Within r2SCAN, CrNi₂B₄ (space group Immm) is found to have an optical dielectric constant (real part, 633 nm) of 4.3 and an absorptive part ε2 of the complex permittivity for 633 nm light of 21.